Computed values

Crystal; Symmetry; Case; Functional; Remark; Result
SiO2; Cc; Ag substituting for Si (site 2 of 2), 1 in 12; DFT-HSE06; -; substitution energy 13.7 eV
Nb₅As₄; I4/m, No. 87; tungsten atom occupying a niobium lattice site (12-fold site), site fraction 1/15; DFT-PBEsol; -; density of states within about 0.4 eV of the Fermi level 0.405 states/eV per atom
KZn4P3; R-3m; -; PBE0; -; "calculated widest gap near the Fermi level 1.889 eV; calculated gap between filled and empty levels 1.889 eV"
dittmarite-type KH₂MnPO₅; -; (100) surface plane, 5.7 Å slab; PET-OMat-S (machine-learned potential); not the ground state; surface energy 0.4 J/m2